bare α-quartz SiO2(0001), closed by siloxane bridges, reaction ZrCp(NMe2)3 → Zr(C5H5)(NMe2)2* + NMe2* (dissociative adsorption), 1.44 nm² cell by r2SCAN+rVV10 (remark: one edge is a state of the slab's back) => ε$_{HOMO}$ of the starting slab relative to the vacuum level -8.78 eV, slab LUMO energy relative to vacuum before the reaction step -2.26 eV